Computed values

A Zn atom (with a share of the trapped electrons; neighbours O at 1.95, 2.04 and 2.04 Å; nearest metal Ga at 2.55 Å; 1.67 Å from the defect) at an O vacancy (charge 0; the missing O was bonded to 1 Ga and 2 Zn; nearest metals Ga at 1.5 Å, Zn at 1.7 Å, Zn at 2.8 Å, In at 3.1 Å and Ga at 3.6 Å) in a-InGaZnO₄ at a low density of 4.75 g/cm³ was studied in DFT-r2SCAN (remark: not checked against measurements; a learned potential made the glass; with the core hole its sign may differ), where its Zn 1s BE shift (initial state only) vs. mean Zn BE of the defect-free film equals 0.56 eV and its initial-state contribution to the Zn 1s binding energy shift, referenced to the same atom with no defect present equals 0.71 eV.